Al2 Ga1 P4 Sc1(110) (P4/mmm, #123) (film 7.7 angstroms in thickness) was studied in r2SCAN meta-GGA, where its average nearest-neighbor distance equals 2.480 angstrom, its slab thickness between the outermost nuclei equals 5.465 angstrom and its smallest interatomic separation equals 2.408 angstrom. Within DFT-LDA, a slab cut parallel to the (110) plane of Al1 Au2 (t ≈ 9 Å, outermost Al atoms replaced with Be) is found to have an average nearest-neighbor distance of 2.511 angstrom, a distance between the outermost atomic planes of 6.802 angstrom and a nearest-neighbor distance between a substituted site and the rest of the film of 2.427 angstrom. Pd1 S2(010) (Pbca, #61) (film 11.2 angstroms in thickness) was studied in DFT-LDA, where its average nearest-neighbor distance equals 2.141 angstrom, its slab thickness between the outermost nuclei equals 9.840 angstrom and its smallest interatomic separation equals 2.052 angstrom. B1 ScP(110) (film 5.6 angstroms in thickness) was studied in DFT (PBEsol), where its average nearest-neighbor distance equals 2.583 angstrom, its slab thickness between the outermost nuclei equals 3.927 angstrom and its smallest interatomic separation equals 2.532 angstrom. orthorhombic PdSi(100) (film 13.9 angstroms in thickness) was studied in DFT (PBEsol), where its average nearest-neighbor distance equals 2.413 angstrom, its slab thickness between the outermost nuclei equals 12.84 angstrom and its smallest interatomic separation equals 2.363 angstrom. A slab cut parallel to the (0001) plane of N4 Si3 (t ≈ 7 Å, outermost N atoms replaced with As) was studied in DFT (PBE), where its average nearest-neighbor distance equals 1.800 angstrom, its distance between the outermost atomic planes equals 8.341 angstrom and its nearest-neighbor distance between a substituted site and the rest of the film equals 2.852 angstrom. The (10-10) surface of hexagonal FeGe (P6/mmm) (10.0 Å film) was studied in DFT (PBE), where its average nearest-neighbor distance equals 2.438 angstrom, its slab thickness between the outermost nuclei equals 8.697 angstrom and its smallest interatomic separation equals 2.380 angstrom. Within DFT (PBE), C1 O1 Zr2(10-10) (R-3m, #166) (film 4.7 angstroms in thickness) is found to have an average nearest-neighbor distance of 2.142 angstrom, a slab thickness between the outermost nuclei of 4.503 angstrom and a smallest interatomic separation of 2.010 angstrom. A 2D sheet of Janus SnSSe (3 layers thick) was studied in PBE+D3(BJ), where its average nearest-neighbor distance equals 2.639 angstrom, its distance between the outermost atomic planes equals 14.93 angstrom and its mean layer spacing equals 5.927 angstrom. Within DFT (PBEsol), Pt1 Si1 Zr1(110) (F-43m, #216) (film 10.7 angstroms in thickness) is found to have an average nearest-neighbor distance of 2.548 angstrom, a slab thickness between the outermost nuclei of 8.723 angstrom and a smallest interatomic separation of 2.439 angstrom. Within r2SCAN meta-GGA, monoclinic NiP2(001) (film 14.5 angstroms in thickness) is found to have an average nearest-neighbor distance of 2.180 angstrom, a slab thickness between the outermost nuclei of 13.41 angstrom and a smallest interatomic separation of 2.133 angstrom. Within DFT (PBEsol), α-NiS(10-10) (P6_3/mmc, #194) (film 8.8 angstroms in thickness) is found to have an average nearest-neighbor distance of 2.300 angstrom, a slab thickness between the outermost nuclei of 7.706 angstrom and a smallest interatomic separation of 2.285 angstrom. Within DFT (PBEsol), Hg1 S2 Ta1(11-20) (R-3m, #166) (film 9.9 angstroms in thickness) is found to have an average nearest-neighbor distance of 2.485 angstrom, a slab thickness between the outermost nuclei of 8.908 angstrom and a smallest interatomic separation of 2.267 angstrom. Within PBE+D3(BJ), a sheet of rhombohedral Bi2Se3 (R-3m) (2 layers) is found to have an average nearest-neighbor distance of 2.903 angstrom, a distance between the outermost atomic planes of 16.54 angstrom and a mean layer spacing of 9.525 angstrom. Within DFT (PBEsol), Au1 Cu1 Sn8(010) (C222, #21) (film 5.8 angstroms in thickness) is found to have an average nearest-neighbor distance of 2.720 angstrom, a slab thickness between the outermost nuclei of 2.752 angstrom and a smallest interatomic separation of 2.706 angstrom. Mo2 W1(001) (Fmmm, #69) (film 20.0 angstroms in thickness) was studied in DFT (PBEsol), where its average nearest-neighbor distance equals 2.684 angstrom, its slab thickness between the outermost nuclei equals 17.59 angstrom and its smallest interatomic separation equals 2.648 angstrom. Within DFT (PBE), tetragonal BaWO4(001) (film 6.5 angstroms in thickness) is found to have an average nearest-neighbor distance of 1.958 angstrom, a slab thickness between the outermost nuclei of 5.015 angstrom and a smallest interatomic separation of 1.785 angstrom. Within DFT (PBEsol), Mg1 O2 Sn1(010) (P2_1/m, #11) (film 7.0 angstroms in thickness) is found to have an average nearest-neighbor distance of 2.023 angstrom, a slab thickness between the outermost nuclei of 5.300 angstrom and a smallest interatomic separation of 1.966 angstrom. Within DFT (PBE), ordered Ga0.5Al0.5Sb(010) (Cm, #8) (film 8.4 angstroms in thickness) is found to have an average nearest-neighbor distance of 2.759 angstrom, a slab thickness between the outermost nuclei of 6.300 angstrom and a smallest interatomic separation of 2.687 angstrom. antifluorite Li2Te(111) (Fm-3m, #225) (film 14.9 angstroms in thickness) was studied in DFT (PBEsol), where its average nearest-neighbor distance equals 2.761 angstrom, its slab thickness between the outermost nuclei equals 12.59 angstrom and its smallest interatomic separation equals 2.714 angstrom. Ni1 Rb2 Te2(010) (Immm, #71) (film 16.3 angstroms in thickness) was studied in DFT (PBE), where its average nearest-neighbor distance equals 2.955 angstrom, its slab thickness between the outermost nuclei equals 15.18 angstrom and its smallest interatomic separation equals 2.558 angstrom. Au2 Cu1 Sn3(11-20) (R-3c, #167) (film 11.1 angstroms in thickness) was studied in DFT (PBEsol), where its average nearest-neighbor distance equals 2.663 angstrom, its slab thickness between the outermost nuclei equals 9.560 angstrom and its smallest interatomic separation equals 2.599 angstrom. The (10-10) surface of FeBC (P63mc) (7.1 Å film) was studied in DFT (PBE), where its average nearest-neighbor distance equals 1.744 angstrom, its slab thickness between the outermost nuclei equals 6.203 angstrom and its smallest interatomic separation equals 1.507 angstrom. hcp Lu(0001) (film 10.7 angstroms in thickness) was studied in DFT (PBEsol), where its average nearest-neighbor distance equals 3.307 angstrom, its slab thickness between the outermost nuclei equals 7.974 angstrom and its smallest interatomic separation equals 3.307 angstrom.